DFT results

Within LDA (VWN), BaCaZr2O6 (Cmmm) (remark: doubtful: it includes the strain energy of another functional's geometry) is found to have an energy relative to the P4/mmm (form 1) phase of -32.59 meV atom⁻¹.